Simulation summary

According to DD-r²SCAN, Ca on Hf's site next to interstitial H in monoclinic HfO2 in P21/c (net spin 1 μB at charge +2 and 0 μB at charge +1) (remark: the same atoms are lower as another defect; such values missed their lab check) has an E<sub>em</sub>^vert (e⁻ capture, initial q = +2) of 4.46 eV. According to DD-r²SCAN, an oxygen divacancy (Va<sub>O</sub>–Va<sub>O</sub>) in HfZrO<sub>4</sub> in No. 7 (O sites coordinated by 2 Hf + 2 Zr (mean bond 2.19 Å) and by 2 Hf + 2 Zr (mean bond 2.19 Å), magnetic moment 1 μB for q = -1 and 0 μB for q = -2, q = -2 in its metastable geometry) (remark: one charge is never the lowest (negative U); such values missed their lab check) has an E<sub>em</sub>^vert (e⁻ capture, initial q = -1) of 0.12 eV and a vertical absorption energy for exciting an electron from the defect at charge -2 to the conduction band of 1.42 eV.